Calculated properties

compound  case  theory  remark  result
reaction NiCp(NO)* → Ni(Cp)* + NO* on Ni-terminated δ-Ni2Si(100) (axes b < a < c) precovered with 2.9 N(CH3)2 per nm²  1.05 nm² cell  harmonic transition-state theory on optB88-vdW//rev-vdW-DF2  the same calculation in rev-vdW-DF2 missed its lab check on clean surfaces' barriers; the layer rearranges into a higher form than its reference, and a lower one may exist; an adsorbate's ring lies on the surface, and has nearly left its metal; the barrier may be too high, as the path starts above the reactants' lowest state; may be too fast, as any rise to the separated fragments isn't counted  log10 of the forward rate constant in s⁻¹ at 200 °C 5.5; log10 of the forward rate constant in s⁻¹ at 300 °C 6.8; log10 of the forward rate constant in s⁻¹ at 400 °C 7.7
MoI4* + H* → MoI3* + HI* over the Mo/Si-terminated (110) face of tetragonal MoSi2  -  harmonic transition-state theory on RPBE//rev-vdW-DF2  no saddle, and the path may rise further  200 °C forward rate constant per site at unit coverages, log10(k/s⁻¹) -1.8; 300 °C forward rate constant per site at unit coverages, log10(k/s⁻¹) 0.8; 400 °C forward rate constant per site at unit coverages, log10(k/s⁻¹) 2.7; lg(k_rev/s⁻¹) at 300 °C, site-normalised, unit coverages 11.6
reaction Ru(Me-amd)2(CO)2* → Ru(Me-amd)(CO)2* + Me-amd* on Al-terminated RuAl(100) precovered with 1.9 CH3CH(CH2)CH3 per nm²  1.61 nm² cell, Me-amd: N,N'-dimethylacetamidinate  harmonic transition-state theory on RPBE//rev-vdW-DF2  the barrier may be far too high, as the path may not begin at the reactant's lowest pose; DFT didn't follow the whole path; may be too fast, as any rise to the separated fragments isn't counted; the reactant is unbound in this method, so this means little  log10 of the forward rate constant in s⁻¹ at 200 °C 3.1; log10 of the forward rate constant in s⁻¹ at 300 °C 4.7; log10 of the forward rate constant in s⁻¹ at 400 °C 5.8
reaction Zr(MeCp)(CH3)* → Zr(CH3)* + (MeCp)* on Al-terminated D023-ZrAl3(110)  -  harmonic transition-state theory on optB88-vdW//rev-vdW-DF2  the same calculation in rev-vdW-DF2 missed its lab check on barriers  log10 of the forward rate constant in s⁻¹ at 200 °C -9.4; log10 of the forward rate constant in s⁻¹ at 300 °C -5.2; log10 of the forward rate constant in s⁻¹ at 400 °C -2.2; lg(k_rev/s⁻¹) at 300 °C, site-normalised, unit coverages 4.2
CH3CH(CH3)NC(CH3)NC(CH3)CH3* → CH3CH(CH3)NC(CH3)N* + CH3CCH3* on the Al/Cu-terminated θ-CuAl2(101) surface  -  harmonic transition-state theory on optB88-vdW//rev-vdW-DF2  the same calculation in rev-vdW-DF2 missed its lab check on barriers  log10 of the forward rate constant in s⁻¹ at 200 °C 5.4; log10 of the forward rate constant in s⁻¹ at 300 °C 6.9; log10 of the forward rate constant in s⁻¹ at 400 °C 8.0; lg(k_rev/s⁻¹) at 300 °C, site-normalised, unit coverages 3.8; log10 of the reactive sticking coefficient at 300 °C 0.0
RuF5* dissociating into RuF4* and F* on Ru/Si-terminated RuSi (CsCl type) (110) precovered with 3.1 N(CH3)2 per square nanometre  0.97 nm² cell  harmonic transition-state theory on optB88-vdW//rev-vdW-DF2  the same calculation in rev-vdW-DF2 missed its lab check on clean surfaces' barriers; an adsorbed state may be short-lived; the saddle has no imaginary mode on a rigid slab; may be too fast, as any rise to the separated fragments isn't counted  log10 of the forward rate constant in s⁻¹ at 200 °C 10.6; log10 of the forward rate constant in s⁻¹ at 300 °C 10.9; log10 of the forward rate constant in s⁻¹ at 400 °C 11.2
step H2O* → OH* + H* on p-cymene-precovered Ru(0001) (0.6 p-cymene/nm²)  1.59 nm² cell, cymene: p-cymene  harmonic transition-state theory on optB88-vdW//rev-vdW-DF2  the same calculation in rev-vdW-DF2 missed its lab check on clean surfaces' barriers  log10 of the forward rate constant in s⁻¹ at 200 °C 7.3; log10 of the forward rate constant in s⁻¹ at 300 °C 8.1; log10 of the forward rate constant in s⁻¹ at 400 °C 8.8; lg(k_rev/s⁻¹) at 300 °C, site-normalised, unit coverages 4.2
Pt(CH3)2(cod)* → Pt(CH3)2* + cod* on the Pt(111) surface  cod: 1,5-cyclooctadiene  harmonic transition-state theory on optB88-vdW//rev-vdW-DF2  the same calculation in rev-vdW-DF2 missed its lab check on barriers; it probably has a faster way to split; no saddle, and the path may rise further  log10 of the forward rate constant in s⁻¹ at 200 °C 11.9; log10 of the forward rate constant in s⁻¹ at 300 °C 12.3; log10 of the forward rate constant in s⁻¹ at 400 °C 12.6; lg(k_rev/s⁻¹) at 300 °C, site-normalised, unit coverages 6.4; log10 of the reactive sticking coefficient at 300 °C 0.0